{"formula": "SiO2 (amorphous, 4.1 surface OH per nm²)", "case": "O atom (in C3H6O; bonded to C, and to Si of the surface; accepting an H bond from O) of reacted acetone (inserted into a surface Si-O bond), areal coverage of 0.69 per square nanometer", "xc": "HSE06 ΔSCF on r2SCAN+rVV10 geometries", "remark": "not checked against measurements; one small patch, and a learned potential made the glass; the surface is metastable, as it has a lower form; other products may be lower", "core-level O 1s binding-energy shift (relative to O bonded to C in gaseous acetone) [eV]": 0.62}
{"formula": "surface reaction Mo(NH2)F3(ads) + H(ads) → Mo(NH2)F2(ads) + HF(ads) on Mo/N-terminated β-Mo2N(001)", "xc": "harmonic transition-state theory on RPBE//rev-vdW-DF2", "log10 of the forward rate constant in s⁻¹ (200 °C, per site at unit coverages)": -5.2, "log10 of the forward rate constant in s⁻¹ (300 °C, per site at unit coverages)": -1.8, "log10 of the forward rate constant in s⁻¹ (400 °C, per site at unit coverages)": 0.5, "log10 of the backward rate constant in s⁻¹ (300 °C, per site at unit coverages)": 11.2}
{"formula": "H2O adsorption on clean P4_2/mnm GeO2(110)", "case": "molecularly adsorbed at 0.93 per nm²", "xc": "r2SCAN+rVV10", "net Bader charge on the adsorbate [e]": 0.08, "vacuum level shift on adsorption [eV]": -0.61}
{"formula": "I atom elimination from ZrClI upon gas-phase electron capture to leave the ZrCl⁻ anion", "xc": "ωB97M-V//ωB97X-D3(BJ)", "remark": "not checked against measurements", "thermochemical threshold energy at 0 K [eV]": 2.68}